DFT results

When a N-for-S substitution (site 2 of 6) in TaMo3S6Se2 (space group Pm, no. 6) (1 in every 12 substituted) is calculated with PBE (remark: doubtful), the density of states within about 0.4 eV of the Fermi energy is 0.253 states/eV per atom.
When a neutral Sn antisite on the Ge site in GeSi3C3Sn (space group P3m1, no. 156) (supercell size: 32 atoms, reference: pure elements) is calculated with PBEsol, the formation energy is 0.7 eV.